Relaxed structures from a DFT study of these cases:
- HfCl4 adsorbed on a full inhibitor layer of FC6H4NH2 (bound by FC6H4NH2 + OH* → C6H5NF* + H2O; 3.3 per nm²) on amorphous HfO2 with 6.7 OH per nm²
- the reaction O-H* + HfCl4 → O-HfCl3* + HCl at a full inhibitor layer of FC6H4NH2 (bound by FC6H4NH2 + OH* → C6H5NF* + H2O; 3.3 per nm²) on amorphous HfO2 with 6.7 OH per nm²
- the reaction [C6H5FN]* + HfCl4 → Cl* + [C6H5FN]HfCl3 at a full inhibitor layer of FC6H4NH2 (bound by FC6H4NH2 + OH* → C6H5NF* + H2O; 3.3 per nm²) on amorphous HfO2 with 6.7 OH per nm²
- the reaction HfCl4 → HfCl3* + Cl* at a full inhibitor layer of FC6H4NH2 (bound by FC6H4NH2 + OH* → C6H5NF* + H2O; 3.3 per nm²) on amorphous HfO2 with 6.7 OH per nm²
- HfCl4 adsorbed on a full inhibitor layer of FC6H4NH2 (bound by FC6H4NH2 + OH* → C6H5NF* + H2O; 3.3 per nm²), less one molecule per cell, on amorphous HfO2 with 6.7 OH per nm²
- the reaction HfCl4 → HfCl3* + Cl* at a full inhibitor layer of FC6H4NH2 (bound by FC6H4NH2 + OH* → C6H5NF* + H2O; 3.3 per nm²), less one molecule per cell, on amorphous HfO2 with 6.7 OH per nm²
- the reaction [C6H5FN]* + HfCl4 → Cl* + [C6H5FN]HfCl3 at a full inhibitor layer of FC6H4NH2 (bound by FC6H4NH2 + OH* → C6H5NF* + H2O; 3.3 per nm²), less one molecule per cell, on amorphous HfO2 with 6.7 OH per nm²
- the reaction O-H* + HfCl4 → O-HfCl3* + HCl at a full inhibitor layer of FC6H4NH2 (bound by FC6H4NH2 + OH* → C6H5NF* + H2O; 3.3 per nm²), less one molecule per cell, on amorphous HfO2 with 6.7 OH per nm²

They can include metastable forms and reference structures, such as a clean host or a free molecule. Learned potentials proposed many of the starting structures, and made any amorphous part.

A slab (C24Cl4F4H30Hf29N4O59), relaxed in r2SCAN+rVV10 with the first 49 atoms held:
154
Lattice="11.0452 0 0 -0.3012 10.8186 0 0 0 32.5" pbc="T T F"
H 3.936 6.808 6
O 4.147 7.473 6.655
H 0.503 1.544 7.021
H 2.618 3.776 7.005
O 1.034 0.885 7.479
O 1.971 3.436 7.627
H 6.892 8.544 7.691
O 1.544 9.102 7.869
O 9.528 8.735 8.066
Hf 3.057 7.979 8.209
H 4.377 10.627 8.22
O 2.018 6.307 8.3
O 4.565 9.685 8.312
O 6.901 8.257 8.61
Hf -0.088 9.996 8.559
O 10.165 4.413 8.75
Hf 2.333 1.742 8.914
O 4.261 1.958 8.916
Hf 1.026 4.792 8.981
H 6.879 6.044 8.958
O 9.872 0.572 9.287
O 6.962 5.309 9.578
O 7.571 2.533 9.751
Hf 8.725 8.243 9.782
O 1.72 0.124 9.932
Hf 5.617 9.168 10.042
O 1.548 3.061 10.13
Hf 8.717 4.309 10.109
O 3.958 7.954 10.117
Hf 5.618 2.347 10.356
O 9.403 6.454 10.389
O 10.53 9.066 10.431
O 5.564 0.263 10.567
Hf 8.797 1.012 10.78
O 7.66 9.826 10.836
O 0.983 5.385 10.872
O 5.046 4.194 10.951
O 6.887 7.56 10.973
O 9.74 2.813 11.216
Hf 6.206 5.764 11.69
O 1.466 8.172 11.661
Hf 0.733 10.249 11.7
Hf -0.152 6.857 11.828
Hf 0.517 3.438 11.92
O 7.726 4.499 11.956
O 4.279 2.079 12.061
O 6.846 1.814 12.203
Hf 3.387 7.977 12.179
O 5.192 9.052 12.168
O 9.976 0.183 12.257
O 4.18 6.147 12.342
O 1.009 1.492 12.366
O 10.267 5.04 12.602
O 2.795 10.199 12.597
Hf 5.144 0.318 12.669
Hf 7.379 8.69 12.749
Hf 4.049 3.976 12.816
O 9.406 8.121 12.823
O 2.05 4.073 13.136
O 6.788 6.864 13.45
O 6.707 10.457 13.468
Hf 7.412 3.174 13.576
O 5.801 4.365 13.61
O 0.443 9.908 13.737
O 0.408 6.834 13.906
Hf 10.768 1.06 13.993
O -0.05 3.139 14.191
O 8.841 1.772 14.304
O 3.022 8.102 14.264
O 4.496 0.041 14.634
O 3.817 2.734 14.564
Hf 10.253 5.126 14.586
Hf 10.147 8.608 14.768
Hf 2.25 10.061 14.776
O 6.446 1.861 14.91
O 8.272 4.696 14.9
O 7.843 8.722 14.922
Hf 7.842 0.199 15.128
O 1.545 1.213 15.113
Hf 1.895 3.323 15.052
O 3.26 5.204 15.149
Hf 7.456 6.622 15.329
Hf 1.913 6.784 15.354
O 9.561 10.515 15.359
O 9.51 6.817 15.558
O 0.79 4.962 15.827
O 0.982 8.606 15.841
Hf 4.71 1.635 15.921
O 5.91 6.073 16.423
H 8.469 2.249 16.682
H 6.502 3.42 16.84
N 3.252 0.085 16.909
O 3.038 3.093 16.921
Hf 4.331 5.036 16.879
H 4.409 8.652 16.945
N 6.666 0.271 17.003
O 5.559 3.301 16.992
H 2.447 0.642 17.189
O 2.834 6.597 17.201
H 5.862 10.295 17.394
N 7.724 7.606 17.632
H 7.285 8.522 17.612
C 8.346 1.892 17.705
H 2.699 2.956 17.814
C 4.21 9.066 17.931
C 7.409 0.891 18.02
H 2.797 7.14 17.996
C 3.429 10.225 18.048
H 7.105 6.987 18.149
H 9.221 9.801 18.113
C 9.011 7.662 18.236
H 9.873 3.23 18.447
H 9.087 5.529 18.446
C 9.691 8.864 18.392
C 9.619 6.463 18.596
C 9.142 2.469 18.689
H 6.826 4.838 18.78
C -0.06 8.87 18.904
N 4.182 5.127 18.986
H 5.247 7.48 18.979
H 0.501 9.788 19.019
C -0.146 6.457 19.117
C 4.703 8.412 19.059
C 0.509 7.666 19.257
C 3.181 10.709 19.343
C 7.272 0.514 19.366
H 3.269 5.369 19.356
H 0.352 5.537 19.393
H 2.901 0.8 19.46
H 6.24 10.579 19.634
F 1.78 7.648 19.736
Cl 1.412 3.105 19.778
C 6.462 4.889 19.802
C 8.969 2.041 19.983
C 5.079 4.999 20.031
C 4.425 8.922 20.312
C 8.049 1.09 20.359
C 3.667 10.068 20.472
H 8.433 4.777 20.684
C 7.366 4.83 20.856
F 9.729 2.642 20.989
H 7.939 0.809 21.398
C 4.648 5.031 21.37
F 4.898 8.289 21.4
H 3.463 10.448 21.465
H 3.587 5.135 21.576
Hf 0.856 2.276 21.918
Cl 0.098 0.088 21.956
C 6.893 4.857 22.153
C 5.54 4.955 22.426
Cl 2.988 2.01 22.754
F 7.774 4.794 23.177
Cl -0.023 3.781 23.422
H 5.199 4.984 23.453

A slab (C24Cl4F4H30Hf29N4O59), relaxed in r2SCAN+rVV10 with the first 49 atoms held:
154
Lattice="11.0452 0 0 -0.3012 10.8186 0 0 0 32.5" pbc="T T F"
H 3.936 6.808 6
O 4.147 7.473 6.655
H 0.503 1.544 7.021
H 2.618 3.776 7.005
O 1.034 0.885 7.479
O 1.971 3.436 7.627
H 6.892 8.544 7.691
O 1.544 9.102 7.869
O 9.528 8.735 8.066
Hf 3.057 7.979 8.209
H 4.377 10.627 8.22
O 2.018 6.307 8.3
O 4.565 9.685 8.312
O 6.901 8.257 8.61
Hf -0.088 9.996 8.559
O 10.165 4.413 8.75
Hf 2.333 1.742 8.914
O 4.261 1.958 8.916
Hf 1.026 4.792 8.981
H 6.879 6.044 8.958
O 9.872 0.572 9.287
O 6.962 5.309 9.578
O 7.571 2.533 9.751
Hf 8.725 8.243 9.782
O 1.72 0.124 9.932
Hf 5.617 9.168 10.042
O 1.548 3.061 10.13
Hf 8.717 4.309 10.109
O 3.958 7.954 10.117
Hf 5.618 2.347 10.356
O 9.403 6.454 10.389
O 10.53 9.066 10.431
O 5.564 0.263 10.567
Hf 8.797 1.012 10.78
O 7.66 9.826 10.836
O 0.983 5.385 10.872
O 5.046 4.194 10.951
O 6.887 7.56 10.973
O 9.74 2.813 11.216
Hf 6.206 5.764 11.69
O 1.466 8.172 11.661
Hf 0.733 10.249 11.7
Hf -0.152 6.857 11.828
Hf 0.517 3.438 11.92
O 7.726 4.499 11.956
O 4.279 2.079 12.061
O 6.846 1.814 12.203
Hf 3.387 7.977 12.179
O 5.192 9.052 12.168
O 9.986 0.18 12.248
O 4.18 6.146 12.344
O 1.011 1.496 12.366
O 10.266 5.04 12.603
O 2.797 10.199 12.597
Hf 5.15 0.319 12.671
Hf 4.049 3.972 12.819
O 9.403 8.124 12.826
Hf 7.377 8.69 12.754
O 2.048 4.076 13.143
O 6.791 6.862 13.451
O 6.712 10.456 13.479
Hf 7.415 3.174 13.567
O 5.801 4.365 13.608
O 0.443 9.909 13.736
O 0.411 6.834 13.905
Hf 10.764 1.059 13.99
O -0.054 3.14 14.197
O 8.835 1.762 14.274
O 3.019 8.102 14.261
O 4.495 0.042 14.633
O 3.813 2.736 14.576
Hf 10.254 5.126 14.587
Hf 10.146 8.608 14.767
Hf 2.25 10.057 14.771
O 6.44 1.862 14.895
O 8.272 4.689 14.905
O 7.836 8.718 14.938
Hf 7.84 0.203 15.145
O 1.538 1.218 15.111
Hf 1.893 3.322 15.058
O 3.259 5.206 15.168
Hf 7.455 6.618 15.332
Hf 1.913 6.79 15.357
O 9.558 10.513 15.354
O 9.508 6.816 15.55
O 0.792 4.969 15.833
O 0.978 8.606 15.84
Hf 4.72 1.626 15.927
O 5.903 6.078 16.425
H 8.28 2.396 16.483
H 6.487 3.463 16.75
N 3.216 0.094 16.894
O 3.023 3.109 16.947
Hf 4.327 5.052 16.889
N 6.624 0.332 17.018
O 5.557 3.323 16.958
H 2.399 0.668 17.092
O 2.884 6.661 17.192
H 4.443 8.723 17.183
C 8.378 1.973 17.479
H 5.887 10.355 17.479
N 7.751 7.523 17.664
H 7.331 8.448 17.687
H 2.707 2.982 17.848
C 7.534 0.935 17.917
H 10.039 3.274 17.94
H 2.832 7.212 17.98
C 4.171 9.201 18.122
H 9.322 9.662 18.123
C 3.335 10.327 18.1
H 7.128 6.891 18.163
C 9.051 7.532 18.243
C 9.375 2.493 18.299
C 9.768 8.711 18.393
H 9.06 5.397 18.452
C 9.625 6.313 18.591
H 6.68 4.162 18.919
C 0.01 8.68 18.916
N 4.161 5.097 19.019
H 0.593 9.582 19.048
C -0.137 6.267 19.107
C 7.696 0.483 19.238
C 3.273 0.071 19.336
C 0.546 7.46 19.265
C 4.644 8.674 19.324
H 2.617 0.937 19.354
H 0.328 5.331 19.389
H 3.289 5.481 19.369
H 5.27 7.789 19.35
C 9.509 2.001 19.58
H 6.746 10.515 19.614
C 6.417 4.661 19.845
F 1.813 7.415 19.761
C 5.098 5.127 20.033
C 8.671 1.012 20.069
F 10.478 2.504 20.376
C 4.274 9.277 20.513
C 3.432 10.374 20.537
H 8.395 4.449 20.699
C 7.379 4.797 20.84
H 8.795 0.651 21.083
C 4.777 5.678 21.292
H 3.767 6.035 21.469
Cl 8.293 8.288 21.544
H 3.146 10.812 21.485
F 4.735 8.786 21.677
C 7.007 5.396 22.019
C 5.729 5.829 22.285
Cl -0.12 5.209 22.36
Cl 0.545 8.665 22.735
Hf 9.818 7.183 22.931
F 7.99 5.629 22.992
H 5.491 6.304 23.228
Cl 9.328 7.347 25.179

A slab (C24Cl4F4H30Hf29N4O59), relaxed in r2SCAN+rVV10 with the first 49 atoms held:
154
Lattice="11.0452 0 0 -0.3012 10.8186 0 0 0 32.5" pbc="T T F"
H 3.936 6.808 6
O 4.147 7.473 6.655
H 0.503 1.544 7.021
H 2.618 3.776 7.005
O 1.034 0.885 7.479
O 1.971 3.436 7.627
H 6.892 8.544 7.691
O 1.544 9.102 7.869
O 9.528 8.735 8.066
Hf 3.057 7.979 8.209
H 4.377 10.627 8.22
O 2.018 6.307 8.3
O 4.565 9.685 8.312
O 6.901 8.257 8.61
Hf -0.088 9.996 8.559
O 10.165 4.413 8.75
Hf 2.333 1.742 8.914
O 4.261 1.958 8.916
Hf 1.026 4.792 8.981
H 6.879 6.044 8.958
O 9.872 0.572 9.287
O 6.962 5.309 9.578
O 7.571 2.533 9.751
Hf 8.725 8.243 9.782
O 1.72 0.124 9.932
Hf 5.617 9.168 10.042
O 1.548 3.061 10.13
Hf 8.717 4.309 10.109
O 3.958 7.954 10.117
Hf 5.618 2.347 10.356
O 9.403 6.454 10.389
O 10.53 9.066 10.431
O 5.564 0.263 10.567
Hf 8.797 1.012 10.78
O 7.66 9.826 10.836
O 0.983 5.385 10.872
O 5.046 4.194 10.951
O 6.887 7.56 10.973
O 9.74 2.813 11.216
Hf 6.206 5.764 11.69
O 1.466 8.172 11.661
Hf 0.733 10.249 11.7
Hf -0.152 6.857 11.828
Hf 0.517 3.438 11.92
O 7.726 4.499 11.956
O 4.279 2.079 12.061
O 6.846 1.814 12.203
Hf 3.387 7.977 12.179
O 5.192 9.052 12.168
O 9.985 0.18 12.249
O 4.18 6.146 12.345
O 1.01 1.496 12.366
O 10.266 5.04 12.603
O 2.797 10.199 12.597
Hf 5.149 0.318 12.671
Hf 4.049 3.971 12.819
O 9.402 8.124 12.825
Hf 7.376 8.691 12.754
O 2.049 4.076 13.143
O 6.792 6.862 13.451
O 6.711 10.457 13.479
Hf 7.415 3.174 13.567
O 5.801 4.365 13.609
O 0.443 9.909 13.736
O 0.41 6.835 13.905
Hf 10.764 1.06 13.99
O -0.053 3.14 14.197
O 8.835 1.763 14.277
O 3.018 8.102 14.261
O 4.494 0.044 14.632
O 3.814 2.737 14.576
Hf 10.254 5.125 14.588
Hf 10.145 8.608 14.765
Hf 2.251 10.057 14.771
O 6.442 1.863 14.898
O 8.273 4.688 14.907
O 7.836 8.718 14.938
Hf 7.839 0.205 15.145
O 1.538 1.218 15.11
Hf 1.894 3.322 15.058
O 3.258 5.206 15.169
Hf 7.456 6.617 15.332
Hf 1.912 6.792 15.358
O 9.558 10.512 15.356
O 9.508 6.816 15.55
O 0.792 4.97 15.833
O 0.978 8.607 15.84
Hf 4.72 1.625 15.928
O 5.905 6.077 16.428
H 8.248 2.411 16.508
H 6.484 3.473 16.741
N 3.215 0.094 16.894
O 3.023 3.106 16.946
Hf 4.326 5.052 16.889
N 6.614 0.326 17.016
O 5.557 3.325 16.959
H 2.397 0.669 17.084
O 2.887 6.666 17.19
H 4.449 8.729 17.207
C 8.369 1.961 17.489
H 5.877 10.344 17.47
N 7.75 7.529 17.66
H 7.366 8.469 17.673
H 2.705 2.978 17.846
C 7.537 0.909 17.916
H 10.035 3.255 17.953
H 2.836 7.218 17.977
C 4.155 9.202 18.142
H 9.387 9.616 18.114
C 3.312 10.323 18.107
H 7.1 6.922 18.154
C 9.384 2.46 18.301
C 9.046 7.496 18.25
C 9.799 8.653 18.398
H 8.984 5.364 18.475
C 9.578 6.262 18.611
H 6.654 4.124 18.949
C 0.034 8.585 18.935
N 4.151 5.098 19.017
C 10.855 6.179 19.139
H 0.643 9.469 19.067
C 7.728 0.42 19.22
C 3.215 0.055 19.337
H 2.546 0.911 19.343
C 0.528 7.351 19.297
H 0.241 5.232 19.435
H 3.277 5.482 19.36
H 5.232 7.788 19.388
C 4.602 8.67 19.352
C 9.55 1.927 19.562
H 6.785 10.444 19.59
F 1.787 7.274 19.809
C 6.388 4.627 19.87
C 8.723 0.924 20.043
C 5.075 5.113 20.042
F 10.542 2.403 20.347
C 4.2 9.263 20.535
C 3.35 10.354 20.546
H 8.353 4.389 20.747
C 7.341 4.752 20.876
H 8.872 0.532 21.041
C 4.746 5.67 21.296
H 3.74 6.04 21.461
Cl 8.286 8.231 21.548
H 3.037 10.783 21.489
F 4.636 8.768 21.707
C 6.963 5.361 22.049
C 5.689 5.81 22.3
Cl 10.868 5.131 22.393
Cl 0.535 8.575 22.767
F 7.94 5.589 23.03
Hf 9.786 7.121 22.958
H 5.446 6.29 23.239
Cl 9.283 7.308 25.202

A slab (C24F4H30Hf28N4O59), relaxed in r2SCAN+rVV10 with the first 49 atoms held:
149
Lattice="11.0452 0 0 -0.3012 10.8186 0 0 0 30" pbc="T T F"
H 3.936 6.808 6
O 4.147 7.473 6.655
H 0.503 1.544 7.021
H 2.618 3.776 7.005
O 1.034 0.885 7.479
O 1.971 3.436 7.627
H 6.892 8.544 7.691
O 1.544 9.102 7.87
O 9.528 8.735 8.066
Hf 3.057 7.979 8.209
H 4.377 10.627 8.22
O 2.018 6.307 8.3
O 4.565 9.685 8.312
O 6.901 8.257 8.61
Hf -0.088 9.996 8.559
O 10.165 4.413 8.75
Hf 2.333 1.742 8.914
O 4.261 1.958 8.916
Hf 1.026 4.792 8.981
H 6.879 6.044 8.958
O 9.872 0.572 9.287
O 6.962 5.309 9.578
O 7.571 2.533 9.751
Hf 8.725 8.243 9.782
O 1.72 0.124 9.932
Hf 5.617 9.168 10.042
O 1.548 3.061 10.13
Hf 8.717 4.309 10.109
O 3.958 7.954 10.117
Hf 5.618 2.347 10.356
O 9.403 6.454 10.389
O 10.53 9.066 10.431
O 5.564 0.263 10.567
Hf 8.797 1.012 10.78
O 7.66 9.826 10.836
O 0.983 5.385 10.872
O 5.046 4.194 10.951
O 6.887 7.56 10.973
O 9.74 2.813 11.216
Hf 6.206 5.764 11.69
O 1.466 8.172 11.661
Hf 0.733 10.249 11.7
Hf -0.152 6.857 11.828
Hf 0.517 3.438 11.92
O 7.726 4.499 11.956
O 4.279 2.079 12.061
O 6.846 1.814 12.203
Hf 3.387 7.977 12.179
O 5.192 9.052 12.168
O 9.983 0.18 12.25
O 4.181 6.147 12.344
O 1.009 1.496 12.367
O 10.27 5.042 12.61
O 2.797 10.201 12.595
Hf 5.146 0.319 12.671
Hf 4.05 3.971 12.82
O 9.402 8.121 12.821
Hf 7.373 8.691 12.753
O 2.049 4.074 13.14
O 6.792 6.862 13.452
O 6.71 10.46 13.477
Hf 7.416 3.174 13.568
O 5.803 4.366 13.61
O 0.443 9.908 13.734
O 0.407 6.841 13.909
Hf 10.764 1.059 13.991
O -0.051 3.14 14.201
O 8.838 1.764 14.276
O 3.02 8.104 14.26
O 4.491 0.052 14.633
O 3.817 2.735 14.569
Hf 10.255 5.126 14.595
Hf 10.144 8.605 14.755
Hf 2.249 10.068 14.772
O 6.45 1.866 14.905
O 8.273 4.69 14.909
O 7.841 8.72 14.928
Hf 7.838 0.21 15.142
O 1.54 1.213 15.107
Hf 1.898 3.32 15.056
O 3.257 5.209 15.156
Hf 7.456 6.62 15.334
Hf 1.914 6.796 15.356
O 9.56 10.508 15.358
O 9.513 6.82 15.567
O 0.798 4.972 15.832
O 0.986 8.616 15.844
Hf 4.722 1.629 15.936
O 5.908 6.104 16.434
H 8.162 2.431 16.583
H 6.491 3.52 16.725
N 3.229 0.105 16.906
O 3.042 3.077 16.926
O 5.567 3.349 16.934
Hf 4.322 5.047 16.874
N 6.581 0.294 17.006
H 2.418 0.683 17.114
H 4.456 8.734 17.095
O 2.884 6.657 17.195
H 5.845 10.297 17.433
C 8.376 1.88 17.493
H 7.568 8.613 17.545
N 7.742 7.618 17.639
H 2.74 2.982 17.838
C 7.581 0.782 17.875
H 10.075 3.134 17.948
H 2.851 7.262 17.943
H 9.821 9.277 17.852
H 6.936 7.186 18.079
C 4.117 9.12 18.054
C 3.28 10.244 18.084
C 9.467 2.29 18.256
C 8.95 7.371 18.349
C 9.97 8.316 18.337
C 0.146 8.036 18.936
H 0.953 8.758 18.926
N 4.046 4.963 18.975
H 8.348 5.405 18.982
C 9.147 6.139 18.97
C 7.901 0.141 19.086
H 5.053 7.535 19.207
C 4.466 8.447 19.226
H 6.32 3.583 19.333
H 3.224 5.483 19.262
C 2.818 10.677 19.339
H 2.482 0.737 19.399
C 9.756 1.611 19.42
H 6.979 10.137 19.43
C 0.314 6.808 19.541
C 10.363 5.85 19.575
C 8.979 0.55 19.856
C 4.288 3.973 19.925
C 5.523 3.309 20.012
H 10.535 4.903 20.072
F 1.507 6.533 20.126
F 10.822 1.996 20.158
C 3.981 8.906 20.436
C 3.159 10.017 20.509
H 9.222 0.05 20.785
C 3.288 3.6 20.844
H 2.331 4.11 20.813
H 6.701 1.818 21.027
C 5.745 2.319 20.959
H 2.802 10.359 21.472
F 4.307 8.25 21.563
C 4.732 1.986 21.838
C 3.504 2.616 21.8
H 2.733 2.344 22.51
F 4.95 1.014 22.757

A slab (C24F4H30Hf28N4O59), relaxed in r2SCAN+rVV10 with the first 49 atoms held:
149
Lattice="11.0452 0 0 -0.3012 10.8186 0 0 0 30" pbc="T T F"
H 3.936 6.808 6
O 4.147 7.473 6.655
H 0.503 1.544 7.021
H 2.618 3.776 7.005
O 1.034 0.885 7.479
O 1.971 3.436 7.627
H 6.892 8.544 7.691
O 1.544 9.102 7.87
O 9.528 8.735 8.066
Hf 3.057 7.979 8.209
H 4.377 10.627 8.22
O 2.018 6.307 8.3
O 4.565 9.685 8.312
O 6.901 8.257 8.61
Hf -0.088 9.996 8.559
O 10.165 4.413 8.75
Hf 2.333 1.742 8.914
O 4.261 1.958 8.916
Hf 1.026 4.792 8.981
H 6.879 6.044 8.958
O 9.872 0.572 9.287
O 6.962 5.309 9.578
O 7.571 2.533 9.751
Hf 8.725 8.243 9.782
O 1.72 0.124 9.932
Hf 5.617 9.168 10.042
O 1.548 3.061 10.13
Hf 8.717 4.309 10.109
O 3.958 7.954 10.117
Hf 5.618 2.347 10.356
O 9.403 6.454 10.389
O 10.53 9.066 10.431
O 5.564 0.263 10.567
Hf 8.797 1.012 10.78
O 7.66 9.826 10.836
O 0.983 5.385 10.872
O 5.046 4.194 10.951
O 6.887 7.56 10.973
O 9.74 2.813 11.216
Hf 6.206 5.764 11.69
O 1.466 8.172 11.661
Hf 0.733 10.249 11.7
Hf -0.152 6.857 11.828
Hf 0.517 3.438 11.92
O 7.726 4.499 11.956
O 4.279 2.079 12.061
O 6.846 1.814 12.203
Hf 3.387 7.977 12.179
O 5.192 9.052 12.168
O 9.983 0.182 12.251
O 4.181 6.147 12.345
O 1.01 1.496 12.368
O 10.267 5.042 12.606
O 2.796 10.199 12.595
Hf 5.146 0.319 12.67
Hf 4.049 3.972 12.819
O 9.403 8.123 12.826
Hf 7.375 8.69 12.753
O 2.049 4.078 13.142
O 6.794 6.861 13.453
O 6.711 10.458 13.476
Hf 7.416 3.173 13.566
O 5.802 4.364 13.609
O 0.442 9.909 13.735
O 0.406 6.838 13.909
Hf 10.764 1.061 13.992
O -0.053 3.141 14.197
O 8.836 1.764 14.28
O 3.02 8.102 14.261
O 4.491 0.046 14.631
O 3.813 2.738 14.573
Hf 10.253 5.127 14.591
Hf 10.145 8.606 14.764
Hf 2.246 10.06 14.771
O 6.443 1.864 14.898
O 8.271 4.691 14.906
O 7.837 8.719 14.936
Hf 7.837 0.203 15.14
O 1.538 1.218 15.111
Hf 1.895 3.326 15.056
O 3.259 5.212 15.166
Hf 7.458 6.618 15.335
Hf 1.914 6.788 15.355
O 9.558 10.511 15.358
O 9.511 6.819 15.568
O 0.791 4.968 15.831
O 0.984 8.614 15.839
Hf 4.72 1.626 15.926
O 5.906 6.083 16.426
H 8.237 2.375 16.535
H 6.485 3.483 16.722
N 3.216 0.099 16.897
O 3.03 3.103 16.943
O 5.562 3.327 16.949
Hf 4.329 5.05 16.897
N 6.584 0.297 16.996
H 2.407 0.683 17.097
O 2.85 6.635 17.206
H 4.382 8.689 17.15
H 5.84 10.307 17.426
C 8.357 1.899 17.505
H 7.409 8.521 17.634
N 7.734 7.559 17.676
H 2.708 2.993 17.844
C 7.515 0.845 17.906
H 9.58 9.492 17.899
H 10.019 3.184 18.008
H 2.789 7.196 17.985
H 7.02 7.002 18.135
C 4.115 9.151 18.097
C 3.314 10.303 18.095
C 9.372 2.374 18.33
C 8.993 7.465 18.332
C 9.872 8.542 18.336
H 8.678 5.418 18.899
C 9.376 6.248 18.892
C 0.095 8.404 18.889
H 0.806 9.22 18.882
H 6.601 3.936 18.974
N 4.184 5.121 19.007
C 7.702 0.319 19.196
C 3.256 0.028 19.341
H 3.329 5.547 19.349
H 5.121 7.653 19.299
C 4.545 8.571 19.29
H 2.627 0.913 19.372
C 0.446 7.186 19.43
C 10.636 6.1 19.451
H 6.744 10.348 19.547
C 9.533 1.806 19.576
C 6.309 4.336 19.936
H -0.096 5.166 19.901
C 8.701 0.796 20.03
F 1.695 7.045 19.956
C 5.047 4.941 20.081
F 10.514 2.267 20.385
C 4.179 9.153 20.49
C 3.383 10.284 20.533
H 8.139 3.732 20.909
H 8.839 0.391 21.025
C 7.17 4.202 21.019
C 4.692 5.395 21.366
H 3.728 5.873 21.505
H 3.107 10.712 21.488
F 4.598 8.604 21.645
C 6.781 4.671 22.258
C 5.547 5.266 22.448
F 7.625 4.544 23.308
H 5.268 5.629 23.429

A slab (C24F4H30Hf28N4O59), relaxed in r2SCAN+rVV10 with the first 49 atoms held:
149
Lattice="11.0452 0 0 -0.3012 10.8186 0 0 0 30" pbc="T T F"
H 3.936 6.808 6
O 4.147 7.473 6.655
H 0.503 1.544 7.021
H 2.618 3.776 7.005
O 1.034 0.885 7.479
O 1.971 3.436 7.627
H 6.892 8.544 7.691
O 1.544 9.102 7.87
O 9.528 8.735 8.066
Hf 3.057 7.979 8.209
H 4.377 10.627 8.22
O 2.018 6.307 8.3
O 4.565 9.685 8.312
O 6.901 8.257 8.61
Hf -0.088 9.996 8.559
O 10.165 4.413 8.75
Hf 2.333 1.742 8.914
O 4.261 1.958 8.916
Hf 1.026 4.792 8.981
H 6.879 6.044 8.958
O 9.872 0.572 9.287
O 6.962 5.309 9.578
O 7.571 2.533 9.751
Hf 8.725 8.243 9.782
O 1.72 0.124 9.932
Hf 5.617 9.168 10.042
O 1.548 3.061 10.13
Hf 8.717 4.309 10.109
O 3.958 7.954 10.117
Hf 5.618 2.347 10.356
O 9.403 6.454 10.389
O 10.53 9.066 10.431
O 5.564 0.263 10.567
Hf 8.797 1.012 10.78
O 7.66 9.826 10.836
O 0.983 5.385 10.872
O 5.046 4.194 10.951
O 6.887 7.56 10.973
O 9.74 2.813 11.216
Hf 6.206 5.764 11.69
O 1.466 8.172 11.661
Hf 0.733 10.249 11.7
Hf -0.152 6.857 11.828
Hf 0.517 3.438 11.92
O 7.726 4.499 11.956
O 4.279 2.079 12.061
O 6.846 1.814 12.203
Hf 3.387 7.977 12.179
O 5.192 9.052 12.168
O 9.984 0.181 12.249
O 4.181 6.147 12.345
O 1.01 1.496 12.368
O 10.268 5.042 12.606
O 2.796 10.199 12.596
Hf 5.149 0.319 12.67
Hf 4.049 3.972 12.819
O 9.402 8.122 12.827
Hf 7.376 8.689 12.753
O 2.048 4.077 13.143
O 6.796 6.86 13.452
O 6.712 10.457 13.476
Hf 7.417 3.174 13.566
O 5.802 4.364 13.608
O 0.442 9.91 13.735
O 0.407 6.838 13.908
Hf 10.764 1.06 13.99
O -0.054 3.141 14.197
O 8.836 1.763 14.278
O 3.021 8.104 14.261
O 4.493 0.047 14.631
O 3.813 2.738 14.574
Hf 10.253 5.126 14.591
Hf 10.146 8.606 14.764
Hf 2.248 10.06 14.768
O 6.446 1.864 14.9
O 8.272 4.689 14.908
O 7.837 8.718 14.937
Hf 7.838 0.203 15.141
O 1.537 1.219 15.112
Hf 1.894 3.324 15.056
O 3.26 5.214 15.166
Hf 7.46 6.619 15.333
Hf 1.913 6.79 15.356
O 9.559 10.51 15.357
O 9.513 6.818 15.567
O 0.792 4.968 15.83
O 0.984 8.614 15.838
Hf 4.721 1.627 15.926
O 5.906 6.088 16.422
H 8.227 2.39 16.54
H 6.481 3.494 16.71
N 3.217 0.096 16.896
O 3.028 3.106 16.944
O 5.561 3.334 16.944
Hf 4.329 5.056 16.894
N 6.589 0.301 17.002
H 2.408 0.679 17.099
H 4.4 8.695 17.143
O 2.849 6.639 17.206
H 5.848 10.31 17.434
C 8.361 1.906 17.503
H 7.408 8.506 17.643
N 7.74 7.546 17.679
H 2.698 2.993 17.842
C 7.529 0.845 17.906
H 9.575 9.488 17.901
H 10.029 3.188 17.995
H 2.796 7.203 17.983
H 7.03 6.983 18.139
C 4.127 9.152 18.091
C 3.313 10.295 18.091
C 9.387 2.375 18.319
C 9 7.457 18.333
C 9.873 8.538 18.336
H 8.698 5.407 18.897
C 9.391 6.241 18.889
C 0.097 8.407 18.888
H 0.803 9.227 18.882
H 6.612 3.946 18.962
N 4.2 5.145 19.008
C 7.732 0.31 19.19
C 3.241 0.005 19.339
H 5.147 7.66 19.289
C 4.561 8.572 19.283
H 2.59 0.874 19.373
H 3.348 5.57 19.356
C 10.652 6.1 19.448
C 0.455 7.191 19.428
H 6.781 10.333 19.542
C 9.566 1.797 19.558
C 6.325 4.346 19.927
H -0.075 5.167 19.897
C 8.741 0.782 20.015
F 1.705 7.057 19.954
C 5.067 4.957 20.078
F 10.558 2.253 20.357
C 4.187 9.146 20.484
C 3.374 10.263 20.53
H 8.158 3.732 20.889
H 8.892 0.369 21.004
C 7.191 4.207 21.005
C 4.718 5.406 21.366
H 3.756 5.886 21.51
H 3.088 10.683 21.486
F 4.615 8.601 21.638
C 6.808 4.674 22.247
C 5.577 5.271 22.444
F 7.657 4.542 23.292
H 5.303 5.632 23.427
